DFT results

SrCaLa₄In₂N₂ (space group #139) / LDA (VWN) (remark: doubtful: it includes the strain energy of another functional's geometry) / mixing enthalpy with respect to P4/mmm SrLa₂InN and P4/mmm CaLa₂InN: 2.002 meV/atom